Calculated properties

(101)-oriented α-cristobalite SiO2 with 4.9 × 10¹⁴ surface OCH3 groups/cm², C atom (in C2H6Al; bonded to 3 H and Al; one of 2 alike) of reacted AlMe3 (split into C2H6Al (on O) and C2H6 (with CH3 from the slab, with no bond to the surface)), 0.61 nm⁻² coverage
functional: r2SCAN ΔSCF on r2SCAN+rVV10 geometries
remark: not checked against measurements; other products may be lower
chemical shift of the carbon 1s binding energy relative to carbon bound to 3 H and Al in vapour-phase trimethylaluminium: -1.84 eV
ΔBE_initial(C 1s) vs. C bonded to 3 H and Al in AlMe3(g): -1.04 eV
final-state (screening) contribution to the C 1s core-level shift relative to C bonded to 3 H and Al in gaseous AlMe3: -0.80 eV

amorphous HfO2 with 6.7 OH per nm², C atom (in C2H5Zn; bonded to 3 H and C) of the adsorbed product of the step O-H* + ZnEt2 → O-ZnEt* + C2H6, coverage 0.84 per nm²
functional: HSE06 ΔSCF on r2SCAN+rVV10 geometries
remark: not checked against measurements; one small patch, and a learned potential made the glass; the product may have lower forms
C 1s core-level shift (CLS) relative to C bonded to 3 H and C in gas-phase ZnEt2: -1.30 eV

pristine Al(111), C atom (in CO; bonded to O, and to 3 Al of the surface) of the adsorbed product of the step Co(C5H5)(CO)* → Co(C5H5)* + CO* (earlier: CoCp(CO)2 dissociates at its bond to CO), 0.91 nm⁻² coverage
functional: r2SCAN ΔSCF on r2SCAN+rVV10 geometries
remark: not checked against measurements; the product may have lower forms
C 1s CLS (ref. C bonded to O and Co in gaseous Co(C5H5)(CO)2, work function of the adsorbate-free surface added): -4.27 eV
initial-state part of the C 1s shift (relative to C bonded to O and Co in gaseous CoCp(CO)2, after adding the adsorbate-free surface's work function): -0.58 eV
final-state (screening) part of the C 1s shift (relative to C bonded to O and Co in gaseous CoCp(CO)2, after adding the adsorbate-free surface's work function): -3.69 eV

4H-SiC, C_Si–F_C complex, 4H polytype, charge -3, on the Si site with 4 C at 1.89 to 1.90 Å, atom: C with 1 F at 1.42 Å and 3 Si at 1.86 to 1.87 Å, 1.4 Å from the defect
functional: HSE06 ΔSCF on r2SCAN geometries
remark: such values missed their lab check
C 1s binding energy shift with respect to the corresponding site in the pristine bulk: 0.46 eV
C 1s core-level binding energy shift relative to the average over C sites in the perfect crystal: 0.49 eV

bare, unpassivated (001) surface of the C54 polymorph of TiSi2, C atom (bonded to H, O and 2 C; one of 4 alike) of intact adsorbed Ti(OiPr)4, 0.64 nm⁻² coverage
functional: PBEsol ΔSCF on r2SCAN+rVV10 geometries
remark: not checked against measurements; the thin slab distorts; the surface is metastable, as it has a lower form
core-level C 1s binding-energy shift (relative to C bonded to H, O and 2 C in gaseous Ti(OiPr)4, after adding the adsorbate-free surface's work function): -1.52 eV

NH2/H-terminated AlN(10-10) (one NH2 on each top-layer Al, one H on each top-layer N), C atom (bonded to 3 H and Al; C-Al 1.97 Å) of intact adsorbed AlMe2Cl, 1.08 nm⁻² coverage
functional: HSE06 ΔSCF on r2SCAN+rVV10 geometries
remark: not checked against measurements
shift in C 1s binding energy from that of C bonded to 3 H and Al in gas-phase dimethylaluminum chloride (DMAC): -2.32 eV

bare Co(0001), C atom (in CH3Al; bonded to 3 H and Al) of reacted AlHMe2 (split into CH3Al (on Co), H (on Co) and CH3 (on Co)), coverage 1.19 per nm²
functional: PBEsol ΔSCF on r2SCAN+rVV10 geometries
remark: not checked against measurements; other products may be lower; the hole is probably overscreened in this small cell
core-level C 1s binding-energy shift (relative to C bonded to 3 H and Al in gaseous AlHMe2, after adding the adsorbate-free surface's work function): -0.91 eV

amorphous Al2O3 with 7.2 OH per nm², C atom (in a molecule with no bond to the surface; bonded to 2 H and 2 C; one of 2 alike) of intact adsorbed tricarbonyl(1,3-cyclohexadiene)ruthenium, coverage 0.90 per nm²
functional: r2SCAN ΔSCF on r2SCAN+rVV10 geometries
remark: not checked against measurements; one small patch, and a learned potential made the glass; the surface is metastable, as it has a lower form
core-level C 1s binding-energy shift (relative to C bonded to 2 H and 2 C in gaseous Ru(chd)(CO)3): -0.64 eV
initial-state part of the C 1s shift (relative to C bonded to 2 H and 2 C in gaseous Ru(chd)(CO)3): 0.09 eV
final-state (screening) part of the C 1s shift (relative to C bonded to 2 H and 2 C in gaseous Ru(chd)(CO)3): -0.73 eV

pristine Ir(111), C atom (bonded to 3 H and C; one of 2 alike) of intact adsorbed iPrOH, 0.98 nm⁻² coverage
functional: r2SCAN ΔSCF on r2SCAN+rVV10 geometries
remark: not checked against measurements
core-level C 1s binding-energy shift (relative to C bonded to 3 H and C in gaseous iPrOH, a mean over 2 such atoms, after adding the adsorbate-free surface's work function): -0.72 eV
initial-state part of the C 1s shift (relative to C bonded to 3 H and C in gaseous iPrOH, a mean over 2 such atoms, after adding the adsorbate-free surface's work function): 1.31 eV
final-state (screening) part of the C 1s shift (relative to C bonded to 3 H and C in gaseous iPrOH, a mean over 2 such atoms, after adding the adsorbate-free surface's work function): -2.03 eV

pristine Ru(0001), C atom (bonded to O and 2 C, and to Ru of the surface; one of 2 alike) of intact adsorbed 2,2,6,6-tetramethyl-3,5-heptanedione (enol), 0.63 nm⁻² coverage
functional: r2SCAN ΔSCF on r2SCAN+rVV10 geometries
remark: not checked against measurements
core-level C 1s binding-energy shift (relative to C bonded to O and 2 C in gaseous Hthd, a mean over 2 such atoms, after adding the adsorbate-free surface's work function): -2.26 eV
initial-state part of the C 1s shift (relative to C bonded to O and 2 C in gaseous Hthd, a mean over 2 such atoms, after adding the adsorbate-free surface's work function): 0.77 eV
final-state (screening) part of the C 1s shift (relative to C bonded to O and 2 C in gaseous Hthd, a mean over 2 such atoms, after adding the adsorbate-free surface's work function): -3.03 eV

am-InGaZnO4 with a surface OH concentration of 6.9 per nm², C atom (in C2H7OSn; bonded to 3 H and Sn; one of 2 alike) of the adsorbed product of the step O-SnMe3* + H2O → O-SnMe2(OH)* + CH4 (earlier: SnMe4 binds at O-H and loses Me as CH4), 0.86 nm⁻² coverage
functional: PBEsol ΔSCF on r2SCAN+rVV10 geometries
remark: not checked against measurements; one small patch, and a learned potential made the glass; the surface is metastable, as it has a lower form; the product may have lower forms
core-level C 1s binding-energy shift (relative to C bonded to 3 H and Sn in gaseous SnMe4): -0.28 eV

pristine Cu(100), C atom (in CH3; bonded to 3 H, and to 2 Cu of the surface) of the adsorbed product of the step AlMe3 → AlMe2* + Me*, 0.99 nm⁻² coverage
functional: RPBE ΔSCF on r2SCAN+rVV10 geometries
remark: not checked against measurements; the product may have lower forms
ΔBE(C 1s) vs. C bonded to 3 H and Al in AlMe3(g) (adsorbate-free surface work function added): -1.68 eV

bare Rh(111), C atom (in C3NiO3; bonded to O and Ni) of the adsorbed product of the step Ni(CO)4 → Ni(CO)3* + CO*, coverage 1.01 per nm²
functional: r2SCAN ΔSCF on r2SCAN+rVV10 geometries
remark: not checked against measurements; the product may have lower forms
C 1s CLS with the bare substrate's work function added, vs. gaseous Ni(CO)4 (C site bonded to O and Ni): -2.98 eV
initial-state part of the C 1s shift (relative to C bonded to O and Ni in gaseous Ni(CO)4, after adding the adsorbate-free surface's work function): -0.27 eV
final-state (screening) part of the C 1s shift (relative to C bonded to O and Ni in gaseous Ni(CO)4, after adding the adsorbate-free surface's work function): -2.71 eV

hydroxyl-covered β-Ga2O3(010) slab with 5.8 terminal and 5.8 bridging OH per nm² of surface, C atom (in C5H5Mg; bonded to H, 2 C and Mg; one of 5 alike) of the adsorbed product of the step O-H* + MgCp2 → O-Mg(C5H5)* + CpH, 0.73 nm⁻² coverage
functional: r2SCAN ΔSCF on r2SCAN+rVV10 geometries
remark: not checked against measurements; the product may have lower forms
C 1s XPS chemical shift vs. C bonded to H, 2 C and Mg in gaseous Cp2Mg: -1.14 eV
initial-state contribution to the C 1s core-level shift relative to C bonded to H, 2 C and Mg in gaseous MgCp2: -0.25 eV
final-state (screening) contribution to the C 1s binding-energy shift relative to C bonded to H, 2 C and Mg in gaseous MgCp2: -0.89 eV

bare Mo(110), C atom (bonded to 3 H and Zn) of intact adsorbed ZnMe2, coverage 0.89 per nm²
functional: PBEsol ΔSCF on r2SCAN+rVV10 geometries
remark: not checked against measurements; at best metastable, as a reacted form is lower
ΔBE(C 1s) + Φ(adsorbate-free surface), relative to C coordinated to 3 H and one Zn in gaseous ZnMe2: -1.58 eV

bare MgO(100), C atom (bonded to 3 H and C; one of 8 alike) of intact adsorbed Ti(OiPr)4, coverage 0.57 per nm²
functional: r2SCAN ΔSCF on r2SCAN+rVV10 geometries
remark: not checked against measurements
core-level C 1s binding-energy shift (relative to C bonded to 3 H and C in gaseous Ti(OiPr)4): -0.72 eV
initial-state part of the C 1s shift (relative to C bonded to 3 H and C in gaseous Ti(OiPr)4): 0.05 eV
final-state (screening) part of the C 1s shift (relative to C bonded to 3 H and C in gaseous Ti(OiPr)4): -0.77 eV

uncovered (111) face of CoSi2 with a terminal silicon–cobalt–silicon trilayer, C atom (in C4CoO4; bonded to O and Co, and to Co of the surface) of reacted Co2(CO)8 (split into 2 × C4CoO4 (on Co and Si)), 0.91 nm⁻² coverage
functional: RPBE ΔSCF on r2SCAN+rVV10 geometries
remark: not checked against measurements; other products may be lower
core-level C 1s binding-energy shift (relative to C bonded to O and Co in gaseous Co2(CO)8, a mean over 6 such atoms, after adding the adsorbate-free surface's work function): -2.71 eV

SiO2 on the polar faces of 4H-SiC, C atom (bonded to 1 H at 1.09 Å and 3 Si at 1.85 to 1.86 Å; bonded to the added H; 3.9 Å into the 4H-SiC from the interface at the Si face (0001) of 4H-SiC) at a Si vacancy with added 2 H (charge -2; 3.4 Å into the 4H-SiC from the interface at the Si face (0001) of 4H-SiC) in a stack
functional: PBEsol ΔSCF on HSE06 geometries
remark: atoms' shifts narrowly missed their lab check; one small model of the interface
ΔE_B(C 1s) relative to the same atom in the defect-free system: -0.95 eV
initial-state C 1s binding energy shift relative to the same atom in the defect-free structure: -1.22 eV
final-state contribution to the C 1s core-level shift relative to the same atom without the defect: 0.27 eV

OH/H-terminated GaAs(110) (one OH on each top-layer Ga, one H on each top-layer As), C atom (in C2H5Zn; bonded to 3 H and C) of the adsorbed product of the step O-H* + ZnEt2 → O-ZnEt* + C2H6, 0.74 nm⁻² coverage
functional: HSE06 ΔSCF on r2SCAN+rVV10 geometries
remark: not checked against measurements; the surface is metastable, as it has a lower form; the product may have lower forms
C 1s core-level shift (CLS) relative to C bonded to 3 H and C in gas-phase ZnEt2: -1.12 eV

clean anatase-TiO2(101) slab, C atom (bonded to 3 F and C; one of 2 alike) of intact adsorbed hexafluoroacetylacetone (enol), 0.86 nm⁻² coverage
functional: r2SCAN ΔSCF on r2SCAN+rVV10 geometries
remark: not checked against measurements; at best metastable, as a reacted form is lower
C 1s core-level shift relative to C bonded to 3 F and C in gas-phase Hhfac, averaged over 2 such atoms: -1.36 eV
initial-state part of the C 1s shift (relative to C bonded to 3 F and C in gaseous Hhfac, a mean over 2 such atoms): -0.04 eV
final-state (screening) part of the C 1s shift (relative to C bonded to 3 F and C in gaseous Hhfac, a mean over 2 such atoms): -1.32 eV

pristine GaN(10-10), C atom (bonded to H, 2 C and Ru; C-C 1.42 to 1.52 Å, C-Ru 2.23 Å; one of 2 alike) of intact adsorbed RuCp2, 1.01 nm⁻² coverage
functional: r2SCAN ΔSCF on r2SCAN+rVV10 geometries
remark: not checked against measurements; partly dissociated, with a bond stretched by over 18%
core-level C 1s binding-energy shift (relative to C bonded to H, 2 C and Ru in gaseous RuCp2): -1.25 eV
initial-state part of the C 1s shift (relative to C bonded to H, 2 C and Ru in gaseous RuCp2): 0.41 eV
final-state (screening) part of the C 1s shift (relative to C bonded to H, 2 C and Ru in gaseous RuCp2): -1.66 eV

cubic diamond (C), N_C–S_C complex, charge +1, atom: C with 3 C at 1.51 to 1.54 Å and 1 S at 1.68 Å, 1.7 Å from the defect
functional: HSE06 ΔSCF on r2SCAN geometries
remark: such values missed their lab check; one k-point can split like atoms by about 0.3 eV
C 1s core-level binding energy shift from the defect-free crystal: 1.52 eV

β-Si3N4(0001) (6.0 NH2/nm², 6.0 NH/nm²), C atom (bonded to H, O and 2 C; one of 4 alike) of intact adsorbed Ti(OiPr)4, 0.67 nm⁻² coverage
functional: PBEsol ΔSCF on r2SCAN+rVV10 geometries
remark: not checked against measurements
core-level C 1s binding-energy shift (relative to C bonded to H, O and 2 C in gaseous Ti(OiPr)4): -1.35 eV

Si0.5Ge0.5(100) with all dimers as OH–Si–Ge–H, alternating in orientation along the row, C atom (in C8H25HfN4; bonded to 3 H and N; C-N 1.44 Å; one of 6 alike) of reacted Hf(NMe2)4 (turned into C8H25HfN4 (with H from the slab, on O)), 0.82 nm⁻² coverage
functional: PBEsol ΔSCF on r2SCAN+rVV10 geometries
remark: not checked against measurements; one random arrangement of the alloy; other products may be lower
C 1s core-level shift (CLS) vs. C bonded to 3 H and N in gas-phase TDMAH, averaged over 8 such atoms: -0.68 eV